Simulation summary

Fe$_{7}$Sb$_{10}$O$_{18}$Br$_{8}$ (space group #2) / HSE06 / calculated bandgap 2.7 eV
Ca$_{2}$Cu$_{15}$Ga$_{2}$ (space group #166) / r2SCAN / electronic DOS at the Fermi energy 0.38 per eV per atom
Cs$_{4}$Ge$_{2}$S$_{7}$ (space group #15) / r2SCAN+rVV10 / ΔE$_{f}$ -1.1 eV atom⁻¹
PtCuAl$_{4}$ (space group #123) / r2SCAN / electronic DOS at the Fermi energy 0.35 per eV per atom
AgAuZn$_{5}$ (space group #123) / r2SCAN / ρλ along the worst axis 9.56 ×10⁻¹⁶ Ω m²
PtCuAu (space group I4mm) / r2SCAN / imaginary part of the dielectric constant due to interband transitions at 3 eV 11 / imaginary part of the dielectric constant due to interband transitions at 5 eV 5.9
Li$_{2}$RuO$_{3}$ (lithium ruthenate) (space group #12) / r2SCAN / electronic DOS at the Fermi energy 0.024 per eV per atom
K$_{2}$YPaSe$_{4}$ (space group #10) / r2SCAN+rVV10 / nearest-neighbour bond length d(Y–Se) 2.89 Å / nearest-neighbour bond length d(Pa–Se) 2.93 Å / nearest-neighbour bond length d(K–Se) 3.24 Å